Calculated properties

Calculations on the IrSb₂ (010) surface in P2₁/c (t_film = 13.1 Å) with LDA (remark: doubtful) yield an E_vac − E_F of 4.80 eV.
Calculations on the ZnTi₅Sb₂ (100) surface in I4/mcm (t_film = 10.4 Å) with LDA yield an E_vac − E_F of 4.07 eV.
With r²SCAN+rVV10, we obtain for the Mo₂W₂Ta₃ (010) surface in P1̄ (t_film = 11.9 Å) an E_vac − E_F of 4.25 eV.
With r²SCAN+SOC, we obtain for the Ga₂CuPdCa (100) surface in I4̄m2 (t_film = 8.5 Å) an E_vac − E_F of 3.84 eV.